Simulation summary

formula	space group	system	method	remark	substitutional energy [eV]
InZnBr3	#1	point defect Ag_Zn (site 1 of 2), 1 out of 6	DFT (r2SCAN)	doubtful: it includes the strain energy of another functional's geometry	1.96
ZrTa4C5	#139	point defect Ti_Ta (site 2 of 2), 1 out of 20	SCAN+rVV10	doubtful: it includes the strain energy of another functional's geometry	-1.19
WNi7	P-6m2	Pd substituting for Ni (site 3 of 3), 1 in 21	WC	doubtful: it includes the strain energy of another functional's geometry	0.28
In4GaAlAs6	#21	point defect Pb_In (site 1 of 2), 1 out of 8	optB86b-vdW	doubtful: it includes the strain energy of another functional's geometry	1.09
Zr6CuGa2	#157	point defect Ge_Ga, 1 out of 12	hybrid DFT (HSE06)	doubtful: the cells may differ in a second way, such as a distortion that only some of them made, so their differences needn't come from the stated change	-0.80
Zr2TiNb3N6	#156	point defect B_N (site 3 of 6), 1 out of 24	PET-MAD-S 1.6 (machine-learned potential)	-	2.52
stannite Cu2ZnSiTe4	#121	point defect Sb_Te, 1 out of 16	DFT (r2SCAN)	doubtful	0.84
TiAl2	#141	point defect Ag_Al (next to 8 Al and 4 Ti), 1 out of 16	PET-OMAD-S (machine-learned potential)	-	0.51
Ba2SrSn2Sb4	#12	point defect Si_Sb (7-fold site), 1 out of 16	DFT (LDA)	doubtful: it includes the strain energy of another functional's geometry	0.57
SrCa8Mg4	#12	point defect Ta_Ca (14-fold site), 1 out of 16	hybrid DFT (HSE06)	doubtful: it includes the strain energy of another functional's geometry	3.99
Nb2TiVO8	#44	point defect S_O (site 1 of 4), 1 out of 24	DFT (r2SCAN)	-	4.15
ScIrO4	P21/c	Pd substituting for Ir, 1 in 8	BLYP	doubtful: it includes the strain energy of another functional's geometry	1.73
Tl2Pt2O7 pyrochlore	-	point defect Ge_Tl, 1 out of 8	DFT (r2SCAN)	-	-0.28
YMnPt6	#123	point defect Fe_Pt (next to 8 Pt and 4 Y), 1 out of 24	hybrid DFT (HSE06)	doubtful: it includes the strain energy of another functional's geometry	0.65
Y2Pt3CuGe4	#21	point defect Ni_Pt (4-fold site), 1 out of 9	hybrid DFT (HSE06)	-	0.89
CaCu2Al2	#139	point defect Ge_Al, 1 out of 10	PET-OMat-S (machine-learned potential)	-	-0.01
Sc3Se2	Pnma	Zr substituting for Sc (site 2 of 3), 1 in 24	DFT (r2SCAN)	-	0.41
Mg3Si2	#127	point defect Ge_Si, 1 out of 16	optPBE-vdW	doubtful: it includes the strain energy of another functional's geometry	-0.22
Ti4TaN4	I4/m	Hf substituting for Ti, 1 in 16	hybrid DFT (HSE06)	-	0.49
Au5Ag2Zn5	#12	point defect Cd_Au (next to 4 Ag, 2 Au and 6 Zn), 1 out of 15	PET-OMat-S (machine-learned potential)	-	0.47
MgGaAlSe2Te2	P1	Sb substituting for Se (site 1 of 2), 1 in 10	DFT (r2SCAN)	-	2.28
kesterite Cu2ZnSnSe4	-	point defect Sc_Sn, 1 out of 5	DFT (PBEsol)	-	-2.30
Y3Sc5N8	#12	point defect As_N (site 1 of 4), 1 out of 16	DFT (r2SCAN)	-	3.89
ordered Ta0.5Nb0.5	#227	point defect Hf_Nb, 1 out of 16	DFT (PBEsol)	-	0.27
SrLaAsSe	R3m	Br substituting for Se, 1 in 7	BLYP	doubtful: it includes the strain energy of another functional's geometry	0.44
CuGa4Al	#140	point defect In_Al, 1 out of 4	PET-MAD-S 1.6 (machine-learned potential)	-	0.48
MnTiF6	#225	point defect O_F, 1 out of 24	BEEF-vdW	doubtful: it includes the strain energy of another functional's geometry	1.96
Sr2AlBiO6	#14	point defect Ge_Al, 1 out of 4	SG4	doubtful: it includes the strain energy of another functional's geometry	2.76
Ca2Ru3O8	#1	point defect P_O (site 7 of 8), 1 out of 16	DFT (PBEsol)	doubtful	3.05
thortveitite-type Ca2As2O7	C2/m	P substituting for As, 1 in 6	hybrid DFT (HSE06)	doubtful: two programs disagree under PBEsol	-3.84
RuAg2Zn5	#12	point defect Cu_Zn (next to 4 Ru and 8 Zn), 1 out of 20	hybrid DFT (HSE06)	-	-0.14
ordered Ti2CS0.5Se0.5	#187	point defect F_S, 1 out of 4	DFT (LDA)	doubtful: it includes the strain energy of another functional's geometry	-0.45